1. Ti on free-standing divacancy graphene, as adsorbed: r2SCAN+rVV10 Bader charge of Ti 1.76 e, Hirshfeld moment of Ti 0.00 μB, net spin moment 0 μB, shortest Ti-C distance 2.06 Å
2. clean RuAl(110) surface, Ti atom (in Br3Ti; bonded to 3 Br, and to Ru and 2 Al of the surface) of reacted TiBr4 (split into Br3Ti (on Al and Ru) and Br (on Ru)), θ = 1.00 nm⁻²: r2SCAN on r2SCAN+rVV10 geometries (remark: other products may be lower) Bader charge of Ti (ground state) 1.50 e, Bader charge of Ti (with the core hole, counting its charge) 1.15 e, adsorbate's gain of Bader electrons with the core hole (which overstates the charge transfer) 1.20
3. a-HfO2/a-SiO2 MIM structure (TiN(001) electrodes, added O dose of 1.7 × 10¹⁴ atoms/cm²), Ti atom (bonded to 1 O at 1.89 Å and 6 N at 2.05 to 2.34 Å; bonded to the added O; 2.1 Å into the electrode from the electrode's outer plane against the amorphous HfO2) at interstitial O (3.2 Å into the electrode from the electrode's outer plane against the amorphous HfO2) in a stack: DFT (r2SCAN) (remark: one small model of the interface) Bader charge of Ti (ground state) 1.89 e
4. anatase TiO2 (I41/amd), N on O's site, charge -1, atom: Ti with 1 N at 1.92 Å and 5 O at 1.94 to 2.12 Å, 1.9 Å from the defect: DFT (r2SCAN) Bader charge of Ti (ground state) 2.25 e, change in the Bader charge of Ti (from the perfect crystal) -0.08 e
5. trigonal tungsten semicarbide (No. 162), titanium interstitial defect: DFT (r2SCAN) Bader charge of Ti 1.18 e, magnetic moment of Ti 0.0 μB, relaxation volume 13.8 Å³, shortest Ti-C distance 2.22 Å, shortest Ti-W distance 2.34 Å
6. bare Si(100) slab with p(2×2) dimer buckling, Ti atom (bonded to 4 N, and to 2 Si of the surface) of intact adsorbed Ti(NMe2)4, θ = 0.85 nm⁻²: r2SCAN on r2SCAN+rVV10 geometries (remark: partly dissociated, with a bond stretched by over 18%; less sure, as electrons probably drifted into a level that the hole pulls down) Bader charge of Ti (with the core hole, counting its charge) 1.55 e, adsorbate's gain of Bader electrons with the core hole (which overstates the charge transfer) 0.77
7. bare C54-TiSi2(001), surface Ti atom (bonded to H and 7 Si, and to Si of the adsorbate; 0.1 Å above the adsorbate-free surface's top heavy atom) beside intact adsorbed SiH4, coverage 0.64 per nm²: r2SCAN on r2SCAN+rVV10 geometries (remark: the thin slab distorts; the surface is metastable, as it has a lower form) Bader charge of Ti (ground state) 1.30 e, Bader charge of Ti (with the core hole, counting its charge) 0.90 e
8. tetragonal titanium trialuminide (No. 139), Strukturbericht D0_22: DFT (r2SCAN) Bader charge of Ti (on the site beside 12 Al) 0.85 e, Bader charge of Al (on the site beside 4 Ti and 8 Al) -0.26 e